Computed values

Formula & Symmetry & Case & Functional & Result \\
\hline
Na₃AuSe₂ & R3̄c, #167 & - & r²SCAN+rVV10 & K0 28 GPa \\
ScMgNi & P6̄2m, #189 & (101̄0)-oriented surface, non-spin-polarized & r2SCAN & E_vac − EF 3.29 eV \\